compound & case & method & remark & result \\
\hline
Ce-doped t-ZrO$_{2}$ (P42/nmc, 12.5% Ce on cation sites) & coherent with the (111) plane of the polar phase at +2% biaxial strain, in its own most stable orientation, one SQS supercell (Zr$_{28}$Ce$_{4}$O$_{64}$) & r2SCAN+rVV10 & the tetragonal cell is distorted, and is tetragonal only on average & effective coordination number of cerium 7.4; average bond length of Ce 2.304 Å \\
cerium-doped HfO$_{2}$, orthorhombic, space group Pbcn (No. 60), 6.25% cation-site doping & coherent with the (001) plane of the polar phase at +1% biaxial strain, in its own most stable orientation, one SQS supercell (Hf$_{30}$Ce$_{2}$O$_{64}$) & r2SCAN+rVV10 & - & effective coordination number of cerium 5.9; average bond length of Ce 2.251 Å; effective coordination number of hafnium 5.9; average bond length of Hf 2.101 Å; effective coordination number of oxygen 2.9; average bond length of O 2.107 Å \\